DFT results

At the rev-vdW-DF2 level, C$_{6}$H$_{3}$F$_{3}$ in C2/c, No. 15 shows a calculated band gap of 4.33 eV.
At the r2SCAN0 level, Ta$_{2}$S$_{5}$ in C2/c, No. 15 shows a calculated band gap of 1.74 eV.
At the B1WC level, MoSiGe in P3$_{2}$12, No. 153 shows a calculated band gap of 0.68 eV.
At the r2SCAN+D3(BJ) level, C$_{7}$H$_{10}$NO$_{5}$P in P$\bar{1}$, No. 2 shows a calculated band gap of 3.79 eV.
According to DFT-r2SCAN, orthorhombic WO$_{3}$ in Pbcn, No. 60 has a calculated band gap of 1.90 eV. Measurements on WO3 (P21/c) find a band gap of 2.7 eV (n-type).
According to DFT-HSE06, YScIn$_{6}$ in P4/mmm, No. 123 has a calculated band gap of 0.00 eV.
At the EV93 level, Ga$_{2}$Al$_{3}$BAs$_{6}$ in Cm, No. 8 (+2.4% equibiaxial strain in (010)) shows a calculated band gap of 0.67 eV.
According to DFT-PBEsol, ScGa$_{2}$Al$_{2}$ in I4/mmm, No. 139 has a calculated band gap of 0.00 eV.
According to DFT-r2SCAN, CuAl$_{8}$ in I4/mmm, No. 139 (+2% equibiaxial strain in (001)) has a calculated band gap of 0.00 eV.
According to CAM-B3LYP, YLuIn$_{2}$O$_{6}$ in P$\bar{3}$m1, No. 164 has a calculated band gap of 6.54 eV.
According to DFT-r2SCAN, MgTe in I4/m, No. 87 has a calculated band gap of 2.13 eV. Experiment gives MgTe (phase not stated) a band gap of 3.5 eV (approximate value).
At the PBEsol+DMFT level, Mn$_{2}$CoAl$_{3}$ in P4/mmm, No. 123 (+1.5% equibiaxial strain in (001)) shows a calculated band gap of 0.00 eV.
At the DFT-r2SCAN level, TiV$_{3}$In$_{2}$C$_{2}$ in P3m1, No. 156 shows a calculated band gap of 0.00 eV.
At the LDA (VWN) level, NiAs-type IrSn (under biaxial strain of +1.5% in the (11$\bar{2}$0) plane, other dimensions fixed) shows a calculated band gap of 0.00 eV.
According to LAK, Zn3Si2GeP6 in C2 has a calculated band gap of 1.24 eV.
At the DFT (LDA) level, TiMoNiRu$_{5}$ in Pmm2, No. 25 shows a calculated band gap of 0.00 eV.